{"formula": "BrHg2P", "sg": "P3m1", "case": "lattice fixed to that of Hg2AsBr", "xc": "PBE", "nearest-neighbor distance averaged over all atoms [Å]": 2.790, "mean distance between the phosphorus site and the 6 closest atoms [Å]": 2.785}
{"formula": "chalcopyrite As2GeZn", "sg": "I-42d", "case": "under uniaxial strain of +1.5% in the [001] direction, other dimensions fixed", "xc": "PBE", "nearest-neighbor distance averaged over all atoms [Å]": 2.494, "shortest As–neighbor distance in the first coordination shell [Å]": 2.494, "maximum distance from As to its first-shell neighbors [Å]": 2.494}
{"formula": "OSrTeZn", "sg": "Cmcm", "case": "lattice fixed to that of SrNiOTe", "xc": "PBEsol", "nearest-neighbor distance averaged over all atoms [Å]": 2.312, "mean distance between the zinc site and the 3 closest atoms [Å]": 1.957}
{"formula": "CNVZr", "sg": "P4/mmm", "case": "lattice fixed to that of ZrNbCN", "xc": "PBEsol", "nearest-neighbor distance averaged over all atoms [Å]": 2.244, "mean distance between the vanadium site and the 6 closest atoms [Å]": 2.253}
{"formula": "SSe2Sn5Te2", "sg": "Imm2", "case": "lattice fixed to that of Ge5SSe2Te2", "xc": "PBEsol", "nearest-neighbor distance averaged over all atoms [Å]": 2.803, "mean distance between the tin site and the 6 closest atoms [Å]": 2.860}
{"formula": "AlGaInN3", "sg": "P3m1", "case": "+1.5% (11-20) biaxial strain, out-of-plane dimension fixed", "xc": "PBE", "nearest-neighbor distance averaged over all atoms [Å]": 2.157, "shortest In–neighbor distance in the first coordination shell [Å]": 2.315, "maximum distance from In to its first-shell neighbors [Å]": 2.329}
{"formula": "Hf2CoPt2Si4", "sg": "Imm2", "case": "on the lattice of Hf2CoNi2Si4", "xc": "PBE", "nearest-neighbor distance averaged over all atoms [Å]": 2.380, "average first-shell bond length around the Pt site [Å]": 2.589}
{"formula": "In2AlGaO6", "sg": "Cm", "case": "-4.5% biaxial strain in the (100) plane, other dimensions held", "xc": "PBEsol", "nearest-neighbor distance averaged over all atoms [Å]": 1.831, "shortest O–neighbor distance in the first coordination shell [Å]": 1.728, "maximum distance from O to its first-shell neighbors [Å]": 1.831}
{"formula": "Fe2MnNi9", "sg": "P-3m1", "case": "under uniaxial strain of +3% in the [11-20] direction, other dimensions fixed", "xc": "PBEsol", "nearest-neighbor distance averaged over all atoms [Å]": 2.467, "shortest Ni–neighbor distance in the first coordination shell [Å]": 2.457, "maximum distance from Ni to its first-shell neighbors [Å]": 2.565}
{"formula": "AsCu3S4", "sg": "Pmn21", "case": "+1.6% (001) biaxial strain, out-of-plane dimension fixed", "xc": "r2SCAN", "nearest-neighbor distance averaged over all atoms [Å]": 2.272, "shortest S–neighbor distance in the first coordination shell [Å]": 2.251, "maximum distance from S to its first-shell neighbors [Å]": 2.337}
{"formula": "N2TaW", "sg": "Pmm2", "case": "+3% (010) biaxial strain, out-of-plane dimension fixed", "xc": "PBE", "nearest-neighbor distance averaged over all atoms [Å]": 2.255, "shortest Ta–neighbor distance in the first coordination shell [Å]": 2.260, "maximum distance from Ta to its first-shell neighbors [Å]": 2.284}
{"formula": "α-O2Te", "xc": "PBEsol", "remark": "doubtful", "nearest-neighbor distance averaged over all atoms [Å]": 1.918}
{"formula": "alpha-O3W", "sg": "P4/nmm", "case": "+3% shear deformation between [001] and [110]", "xc": "PBE", "nearest-neighbor distance averaged over all atoms [Å]": 1.841, "maximum distance from W to its first-shell neighbors [Å]": 1.915}
{"formula": "MoS2", "case": "sheet, on the lattice of VS2", "xc": "LDA", "nearest-neighbor distance averaged over all atoms [Å]": 2.401, "thickness d from the bottommost to the topmost atom [Å]": 3.215, "mean distance between the molybdenum site and the 6 closest atoms [Å]": 2.401}
{"formula": "PdF2", "sg": "I41/amd", "case": "on the lattice of PdO2", "xc": "PBE", "nearest-neighbor distance averaged over all atoms [Å]": 2.009, "mean distance between the fluorine site and the 3 closest atoms [Å]": 2.247}
{"formula": "Zr3NbN4", "sg": "Cmmm", "case": "+1.12% shear strain between [001] and [010]", "xc": "PBEsol", "nearest-neighbor distance averaged over all atoms [Å]": 2.248, "shortest N–neighbor distance in the first coordination shell [Å]": 2.242, "maximum distance from N to its first-shell neighbors [Å]": 2.265}
{"formula": "CdAg", "sg": "Pm-3m", "case": "on the lattice of MgAg", "xc": "PBEsol", "nearest-neighbor distance averaged over all atoms [Å]": 2.843, "mean distance between the cadmium site and the 8 closest atoms [Å]": 2.843}
{"formula": "Te8TiW", "sg": "P422", "case": "+2.4% (001) biaxial strain, out-of-plane dimension fixed", "xc": "PBEsol", "nearest-neighbor distance averaged over all atoms [Å]": 2.827, "shortest W–neighbor distance in the first coordination shell [Å]": 2.822, "maximum distance from W to its first-shell neighbors [Å]": 2.822}
{"formula": "As6Ga8PSb", "sg": "Pmm2", "case": "+2% (001) biaxial strain, out-of-plane dimension fixed", "xc": "PBEsol", "nearest-neighbor distance averaged over all atoms [Å]": 2.468, "shortest Ga–neighbor distance in the first coordination shell [Å]": 2.400, "maximum distance from Ga to its first-shell neighbors [Å]": 2.624}
{"formula": "BaO6SrZr2", "sg": "Amm2", "case": "+1.12% shear deformation between [100] and [010]", "xc": "PBEsol", "nearest-neighbor distance averaged over all atoms [Å]": 2.212, "shortest Ba–neighbor distance in the first coordination shell [Å]": 2.900, "maximum distance from Ba to its first-shell neighbors [Å]": 3.026}
{"formula": "CuInO8W2", "sg": "C2/c", "case": "+4.5% shear deformation between [001] and [010]", "xc": "PBEsol", "nearest-neighbor distance averaged over all atoms [Å]": 1.898, "shortest O–neighbor distance in the first coordination shell [Å]": 1.814, "maximum distance from O to its first-shell neighbors [Å]": 2.270}
{"formula": "Ag3Ga5", "sg": "Amm2", "case": "lattice fixed to that of Ag3Al5", "xc": "PBEsol", "nearest-neighbor distance averaged over all atoms [Å]": 2.774, "mean distance between the gallium site and the 12 closest atoms [Å]": 2.849}
{"formula": "Na6OS5", "sg": "P31m", "case": "+3.6% (0001) biaxial strain, out-of-plane dimension fixed", "xc": "PBEsol", "nearest-neighbor distance averaged over all atoms [Å]": 2.286, "shortest Na–neighbor distance in the first coordination shell [Å]": 2.288}
{"formula": "AgAuSn8", "sg": "C222", "case": "+1.5% (001) biaxial strain, out-of-plane dimension fixed", "xc": "PBEsol", "nearest-neighbor distance averaged over all atoms [Å]": 2.884, "shortest Ag–neighbor distance in the first coordination shell [Å]": 2.889, "maximum distance from Ag to its first-shell neighbors [Å]": 2.919}